When L10 NiPd is calculated with PBE (remark: doubtful: it includes the strain energy of another functional's geometry), the mixing energy relative to Ni and Pd in the Fm$\bar{3}$m structure is 34.44 meV/atom.